First-principles data

DFT (r2SCAN) gives Si: the Si(001) surface with 1 B, 1 Cl and 2 H added, structure 42769b an E − E_initial of -0.64 eV.